Calculated properties

| Crystal | Symmetry | Method | Shear modulus [GPa] | Young's modulus [GPa] |
|---|---|---|---|---|
| AgCdGaTe3 | Cm | r²SCAN+rVV10 | 15 | 41 |
| Sm3GaO6 | Cmc21 | r2SCAN | 61 | 161 |
| Sr2CuO2Cl | R-3m, rhombohedral | r²SCAN+U+rVV10 | 20 | 55 |
| ScHf2N3 | Immm, orthorhombic | r2SCAN | 185 | 449 |
| CdIn2GeAs4 | I-4, tetragonal | r²SCAN+rVV10 | 29 | 75 |
| LaY3Mn4Si4 | P4mm, tetragonal | r2SCAN | 58 | 140 |
| Ti2Ni3P3 | Pnma, orthorhombic | r2SCAN | 91 | 235 |
| AgNbS2 | P63/mmc, hexagonal | r²SCAN+rVV10 | 34 | 92 |
| Sc3RhSi3 | Pnma, orthorhombic | r2SCAN | 81 | 201 |
| MgGa2S4 | C2/c, monoclinic | r2SCAN | 29 | 71 |
| Nb2CS MAX phase | P63/mmc, hexagonal | r2SCAN | 99 | 254 |
| Ba2HfTiO6 | Fm-3m, cubic | r2SCAN | 112 | 277 |
| MnCo3Si4 | R3, rhombohedral | r2SCAN | 140 | 349 |
| ordered Mn5Ge1.5Si1.5 | P-62m, hexagonal | r2SCAN | 76 | 191 |
| Cu2InAlS4 | I-42m, tetragonal | r2SCAN | 32 | 85 |
| Cu2In2SiS6 | Cc, monoclinic | r²SCAN+rVV10 | 29 | 73 |